{"formula": "La2IrCu", "sg": "Amm2", "case": "iridium-193 Mössbauer spectra", "xc": "r2SCAN meta-GGA", "quadrupole splitting (QS) at the Ir site [mm/s]": -2.79, "principal EFG component Vzz at the Ir site [×10²¹ V/m²]": -16.5, "asymmetry parameter of the electric field gradient at Ir": 0.79}
{"formula": "Ni5IrTe12", "sg": "C2/m", "case": "iridium-193 Mössbauer spectra", "xc": "r2SCAN+rVV10", "quadrupole splitting (QS) at the Ir site [mm/s]": 1.52, "principal EFG component Vzz at the Ir site [×10²¹ V/m²]": 9.85, "asymmetry parameter of the electric field gradient at Ir": 0.05}
{"formula": "Ca6IrTe2", "sg": "P-62m", "case": "iridium-193 Mössbauer spectra", "xc": "r2SCAN+rVV10", "quadrupole splitting (QS) at the Ir site [mm/s]": 2.84, "principal EFG component Vzz at the Ir site [×10²¹ V/m²]": 18.4, "asymmetry parameter of the electric field gradient at Ir": 0.00}
{"formula": "Pd8AuSb2", "sg": "C2/m", "case": "gold-197 Mössbauer spectra", "xc": "r2SCAN meta-GGA", "quadrupole splitting (QS) at the Au site [mm/s]": -0.75, "principal EFG component Vzz at the Au site [×10²¹ V/m²]": -6.98, "asymmetry parameter of the electric field gradient at Au": 0.21}
{"formula": "Ca4IrGa3", "sg": "Pmm2", "case": "iridium-193 Mössbauer spectra", "xc": "r2SCAN meta-GGA", "quadrupole splitting (QS) at the Ir site [mm/s]": -2.77, "principal EFG component Vzz at the Ir site [×10²¹ V/m²]": -16.1, "asymmetry parameter of the electric field gradient at Ir": 0.87}
{"formula": "Ba2IrO5", "sg": "Pnma", "case": "iridium-193 Mössbauer spectra", "xc": "r2SCAN meta-GGA", "quadrupole splitting (QS) at the Ir site [mm/s]": -3.28, "principal EFG component Vzz at the Ir site [×10²¹ V/m²]": -21.3, "asymmetry parameter of the electric field gradient at Ir": 0.02}
{"formula": "Zr3AuO", "sg": "Cmcm", "case": "gold-197 Mössbauer spectra", "xc": "r2SCAN meta-GGA", "quadrupole splitting (QS) at the Au site [mm/s]": 3.73, "principal EFG component Vzz at the Au site [×10²¹ V/m²]": 34.5, "asymmetry parameter of the electric field gradient at Au": 0.35}
{"formula": "Ca2CoRh2Ir2B4", "sg": "Fmmm", "case": "193Ir Mössbauer spectrum", "xc": "r2SCAN meta-GGA", "quadrupole splitting (QS) at the Ir site [mm/s]": 2.67, "principal EFG component Vzz at the Ir site [×10²¹ V/m²]": 17.2, "asymmetry parameter of the electric field gradient at Ir": 0.23}
{"formula": "La2IrPt", "sg": "Amm2", "case": "iridium-193 Mössbauer spectra", "xc": "r2SCAN meta-GGA", "quadrupole splitting (QS) at the Ir site [mm/s]": 1.57, "principal EFG component Vzz at the Ir site [×10²¹ V/m²]": 10.2, "asymmetry parameter of the electric field gradient at Ir": 0.01}
{"formula": "Sc6IrAl5", "sg": "Cmmm", "case": "iridium-193 Mössbauer spectra", "xc": "r2SCAN meta-GGA", "quadrupole splitting (QS) at the Ir site [mm/s]": 0.96, "principal EFG component Vzz at the Ir site [×10²¹ V/m²]": 6.23, "asymmetry parameter of the electric field gradient at Ir": 0.13}
{"formula": "Au2AgGa", "sg": "P4/mmm", "case": "gold-197 Mössbauer spectra", "xc": "r2SCAN meta-GGA", "quadrupole splitting (QS) at the Au site [mm/s]": -1.02, "principal EFG component Vzz at the Au site [×10²¹ V/m²]": -9.59, "asymmetry parameter of the electric field gradient at Au": 0.16}
{"formula": "Mn2IrS6", "sg": "P-1", "case": "193Ir Mössbauer spectrum", "xc": "r2SCAN+rVV10", "quadrupole splitting (QS) at the Ir site [mm/s]": -4.19, "principal EFG component Vzz at the Ir site [×10²¹ V/m²]": -26.7, "asymmetry parameter of the electric field gradient at Ir": 0.35}
{"formula": "Rb5PdAuO2", "sg": "P4/mmm", "case": "gold-197 Mössbauer spectra", "xc": "r2SCAN+rVV10", "quadrupole splitting (QS) at the Au site [mm/s]": 0.02, "principal EFG component Vzz at the Au site [×10²¹ V/m²]": 0.18, "asymmetry parameter of the electric field gradient at Au": 0.00}
{"formula": "MgZrIr4Zn2", "sg": "P4/mmm", "case": "iridium-193 Mössbauer spectra", "xc": "r2SCAN meta-GGA", "quadrupole splitting (QS) at the Ir site [mm/s]": -0.38, "principal EFG component Vzz at the Ir site [×10²¹ V/m²]": -2.45, "asymmetry parameter of the electric field gradient at Ir": 0.00}
{"formula": "Zr2Au", "sg": "C2/m", "case": "gold-197 Mössbauer spectra", "xc": "r2SCAN meta-GGA", "quadrupole splitting (QS) at the Au site [mm/s]": -2.26, "principal EFG component Vzz at the Au site [×10²¹ V/m²]": -19.8, "asymmetry parameter of the electric field gradient at Au": 0.70}
{"formula": "Ba2AuZn5", "sg": "Cmcm", "case": "gold-197 Mössbauer spectra", "xc": "r2SCAN meta-GGA", "quadrupole splitting (QS) at the Au site [mm/s]": 3.48, "principal EFG component Vzz at the Au site [×10²¹ V/m²]": 31.3, "asymmetry parameter of the electric field gradient at Au": 0.56}